Calculated properties

Si-terminated TiSi<sub>2</sub>(111) surface (C54 structure) dosed in turn with TiBr<sub>4</sub>, SiCl<sub>4</sub> and H<sub>2</sub> during thermal ALD of TiSi<sub>2</sub>, doses: 10 Pa for 2 s then 100 Pa for 10 s then 100 Pa for 10 s, with 5 s purges / a mean-field microkinetic model on optB88-vdW//rev-vdW-DF2 (worse than guessing on published processes) (remark: this model missed its lab check; saturation is unsure, as dense layers rebuild the surface; no growth of TiSi2; that may be false, as this functional puts deposition too far uphill; not yet steady) / net Si growth per cycle (300 °C) 0.00 atoms/nm² / net Ti growth per cycle (300 °C) -0.0071 atoms/nm²